{"compound": "PtSSe (Se-Pt-S from the bottom) on PtS2 bilayer in AbC BcA stacking", "system": "registry given bottom first, anions in caps, strained to a shared lattice constant a", "method": "HSE06-D3(BJ) on r2SCAN+rVV10 geometries", "remark": "not checked against measurements; sensitive to the layer spacing, which this method didn't relax", "bilayer energy minus that of the AbC AbC stacking sequence [meV per unit cell]": 42.92}